DFT results

We ran r2SCAN with HSE06's shift on amorphous Si67Ge22P11 oxide (remark: a learned potential made the glass) and found that its calculated Tauc gap is 5.93 eV and its refractive index at 633 nm is 1.505.
We ran r2SCAN with HSE06's shift on glassy (SnO2)0.52(ZnO)0.324(Ga2O3)0.11(In2O3)0.046 (remark: a learned potential made the glass) and found that its calculated Tauc gap is 2.32 eV and its refractive index at 633 nm is 2.047.
We ran r2SCAN with HSE06's shift on glassy Ge10Sb9Te76S5 (remark: a learned potential made the glass; this method failed a lab check: Tauc gap, between like materials) and found that its calculated Tauc gap is 0.531 eV.
When glassy (ZrO2)0.573(SiO2)0.385(La2O3)0.042 is calculated with r2SCAN with HSE06's shift (remark: a learned potential made the glass), the calculated Tauc gap is 5.47 eV and the refractive index at 633 nm is 1.937.
We ran r2SCAN with HSE06's shift on glassy Hf0.53La0.38Zr0.09O0.982N0.552 (remark: a learned potential made the glass) and found that its calculated Tauc gap is 3.50 eV and its refractive index at 633 nm is 2.320.
We ran r2SCAN with HSE06's shift on amorphous Sn47Zn30Zr23 oxide (remark: a learned potential made the glass) and found that its calculated Tauc gap is 3.21 eV and its refractive index at 633 nm is 2.072.
We ran r2SCAN with HSE06's shift on non-crystalline 50.5Al2O3·26.7B2O3·13.3Na2O·9.5TiO2 (remark: a learned potential made the glass) and found that its calculated Tauc gap is 4.36 eV and its refractive index at 633 nm is 1.607.
We ran r2SCAN with HSE06's shift on glassy Ge30As35Se35 (remark: a learned potential made the glass; this method failed a lab check: Tauc gap, between like materials) and found that its calculated Tauc gap is 0.832 eV.
We ran r2SCAN with HSE06's shift on amorphous Ta50Lu33Hf17 oxide (remark: a learned potential made the glass) and found that its calculated Tauc gap is 4.84 eV and its refractive index at 633 nm is 2.067.
When glassy (SnO2)0.851(In2O3)0.064(SiO2)0.085 is calculated with r2SCAN with HSE06's shift (remark: a learned potential made the glass), the calculated Tauc gap is 2.39 eV and the refractive index at 633 nm is 2.036.
We ran r2SCAN with HSE06's shift on non-crystalline 48.1MgO·19.6Al2O3·25.3SiO2·7Na2O (remark: a learned potential made the glass) and found that its calculated Tauc gap is 5.29 eV and its refractive index at 633 nm is 1.596.
When glassy Hf0.69La0.31O1.061N0.523 is calculated with r2SCAN with HSE06's shift (remark: a learned potential made the glass), the calculated Tauc gap is 3.60 eV and the refractive index at 633 nm is 2.299.
When glassy Al0.37Si0.33B0.3O1.19N0.316 is calculated with r2SCAN with HSE06's shift (remark: a learned potential made the glass), the calculated Tauc gap is 5.52 eV and the refractive index at 633 nm is 1.624.
When glassy (La2O3)0.307(PbO)0.327(TeO2)0.366 is calculated with r2SCAN with HSE06's shift (remark: a learned potential made the glass), the calculated Tauc gap is 3.17 eV and the refractive index at 633 nm is 2.077.
When non-crystalline 45.5HfO2·19.8La2O3·34.7SiO2 is calculated with r2SCAN with HSE06's shift (remark: a learned potential made the glass), the calculated Tauc gap is 5.86 eV and the refractive index at 633 nm is 1.901.
When glassy (ZrO2)0.528(Ta2O5)0.227(HfO2)0.16(SiO2)0.086 is calculated with r2SCAN with HSE06's shift (remark: a learned potential made the glass), the calculated Tauc gap is 4.94 eV and the refractive index at 633 nm is 2.105.